Q: What does PBEsol give for C7 Ge5 [No. 8]?
A: The electronic density of states near the Fermi level (within about 0.4 eV) is 0.105 states/eV per atom.

Task: estimate the RPBE result for WHf3O8 [Cmmm] (on the lattice of WTi3O8) (remark: doubtful: the average over energy may be far from the value at the Fermi level itself, and can even change the other way).
Answer: electronic density of states near the Fermi level (within about 0.4 eV) 0.428 states/eV per atom

Q: What does r²SCAN give for Ge1 Si1 Te8 Zr2 [No. 47]?
A: The electronic density of states near the Fermi level (within about 0.4 eV) is 0.572 states/eV per atom.

Q: What does revPBE give for Fe3Co2Ni7 [P-4m2] (+2.4% biaxial strain in the (001) plane)?
A: The electronic density of states near the Fermi level (within about 0.4 eV) is 0.750 states/eV per atom, the spin polarisation in the vicinity of the Fermi level is -51.82 % and the highest spin moment of any atom is 2.838 Bohr magnetons.

Task: estimate the PBEsol result for TaAsO [C2/m].
Answer: electronic density of states near the Fermi level (within about 0.4 eV) 0.287 states/eV per atom

Task: estimate the LAK result for Mo1 Pt2 Si3 [No. 26] (uniaxial strain ε = +1% along [100]).
Answer: electronic density of states near the Fermi level (within about 0.4 eV) 0.193 states/eV per atom

Q: What does PBE+D3(BJ) give for Hf3Ta2S6Se4 [P3m1] (-1.2% biaxial strain in the (0001) plane)?
A: The electronic density of states near the Fermi level (within about 0.4 eV) is 0.301 states/eV per atom, the elastic strain energy is 3.080 meV atom⁻¹ and the mean biaxial stress (tension positive) is -1.817 GPa.

Task: estimate the r²SCAN result for N2 Ta1 V1 [No. 174] (at 1.5 GPa).
Answer: electronic density of states near the Fermi level (within about 0.4 eV) 0.223 states/eV per atom